DFT results

Compound & Symmetry & Theory & Remark & Site magnetic moment (max.) [Bohr magnetons] & J_s [T] & Spin polarization ratio at the Fermi energy (absolute value) [%] & Ferromagnetic stabilization energy relative to the lowest competing magnetic order [meV per magnetic atom] \\
\hline
Ti4C3Bi & P21/m & r2SCAN & the magnetic order is undecided & 0.20 & 0.00 & 0.00 & -2 \\
BaIr3O6 & Cmcm & r2SCAN & the magnetic order is undecided & 0.16 & 0.08 & 66 & 0.0 \\